{"formula": "CsCl-type CdAg(110) surface", "xc": "RPBE", "remark": "relaxed again to a volume 9% larger than its try's", "adsorption energy of S by RPBE [eV]": -0.46}
{"formula": "AgHg", "sg": "Pmma", "case": "(001) surface", "xc": "RPBE", "remark": "relaxed again to a volume 9% larger than its try's", "adsorption energy of S by RPBE [eV]": 0.14}
{"formula": "orthorhombic Ag11Sb(100) surface", "sg": "Cmcm, orthorhombic", "xc": "RPBE", "adsorption energy of S by RPBE [eV]": -0.13}
{"formula": "monoclinic BiAg11(001) surface", "sg": "C2/m, monoclinic", "xc": "RPBE", "remark": "relaxed again to a volume 12% larger than its try's", "adsorption energy of S by RPBE [eV]": 0.20}